First-principles data

Formula & System & Theory & Remark & Thermodynamic charge-state transition energy (+2/0) measured from the valence band top of amorphous Al₂O₃ [eV] & Trap level (+2/0) below E_C of a-Al₂O₃ [eV] \\
\hline
vacant O site near the amorphous Al₂O₃/monolayer MoS₂ interface & 6.2 Å into the amorphous Al2O3 from interface 1, at a site bonded to 3 Al & HSE06+D3(BJ) & one site in one model; one charge is only metastable; a nearby site is lower; a lower state of another sort isn't counted; includes a wider rearrangement of the stack; not converged with the cell's size; a lower structure may be missing; this method missed its lab check & 3.74 & 1.69 \\